| formula | space group | system | theory | remark | result | experimental value |
|---|---|---|---|---|---|---|
| Ru₃Ni₂Al₅ | P4/mmm, No. 123 | - | PBEsol | without LO-TO splitting | highest phonon wavenumber at q = 0 (without LO–TO splitting) 373 cm^-1 | - |
| Ba₂CdSeO₆ | Fm3̄m, No. 225 | - | PET-OMAD-S (machine-learned potential) | - | volume per atom 14 A^3/atom | - |
| ordered Cs₀.₇₅Rb₁.₂₅Te | Pm, No. 6 | - | r2SCAN | - | formation energy -1.2 eV/atom | - |
| Al₅N₂As₃ | Imm2, No. 44 | - | r2SCAN | - | volume per atom 17 A^3/atom | - |
| orthorhombic silicon diselenide | - | - | r2SCAN+D3(BJ) | doubtful: two programs disagree under rev-vdW-DF2 | calculated bandgap energy 2.1 eV | SiSe2 (phase not stated): band gap 2.4 eV |
| Rb₂LiRhBr₆ | P3̄m1, No. 164 | under uniaxial strain of +3% in the [112̄0] direction, other dimensions fixed | DD-r2SCANH | - | calculated E_g (direct) 4.411 eV | - |
| ZnAl₂GeN₄ | I4̄2m, No. 121 | - | PBEsol | - | formation energy -0.9 eV/atom | - |
| Sc₂YN₃ | P2₁/m, No. 11 | - | AK13 | doubtful | direction-averaged optical dielectric constant 9.323; zero-frequency electronic refractive index (directional average) 3.053 | - |